{"formula": "Ba₃CaMg₂(101)", "sg": "P4/mmm", "case": "slab thickness = 8.2 Å", "xc": "LDA", "remark": "doubtful: it includes the strain energy of another functional's geometry", "surface energy per unit area [J m⁻²]": 0.52}
{"formula": "MgHfSn2", "sg": "R-3m", "case": "(10-10) surface, 5.7 Å film", "xc": "HISS", "remark": "doubtful: it includes the strain energy of another functional's geometry", "surface energy per unit area [J m⁻²]": 0.91}
{"formula": "AsClSr₂(112̄0)", "sg": "R3̄m", "case": "slab thickness = 6.7 Å", "xc": "HISS", "remark": "doubtful: it includes the strain energy of another functional's geometry", "surface energy per unit area [J m⁻²]": 0.76}
{"formula": "MnMo₂V₆(010)", "sg": "C2/m", "case": "slab thickness = 8.5 Å", "xc": "MS-B86bl", "remark": "doubtful: it includes the strain energy of another functional's geometry", "surface energy per unit area [J m⁻²]": 2.80}
{"formula": "AgCo₂Cu(112̄0)", "sg": "R3̄m", "case": "slab thickness = 6.5 Å", "xc": "r2SCAN", "surface energy per unit area [J m⁻²]": 1.47}
{"formula": "Sc2SbTe", "sg": "P4/mmm", "case": "(110) surface, 11.6 Å film", "xc": "PET-OMAD-S (machine-learned potential)", "surface energy per unit area [J m⁻²]": 0.51}
{"formula": "Ba2CaIn2Sb4", "sg": "C2/m", "case": "(010) surface, 7.7 Å film", "xc": "r2SCAN", "surface energy per unit area [J m⁻²]": 0.57}
{"formula": "Al₆NbW(010)", "sg": "C2/m", "case": "slab thickness = 5.8 Å", "xc": "r2SCAN", "surface energy per unit area [J m⁻²]": 2.00}